DFT results

Task: estimate the rVV10 result for diamond cubic Si.
Answer: compression modulus 86 GPa
Measurements on Si (Fd-3m) find a bulk modulus of 99.2 GPa.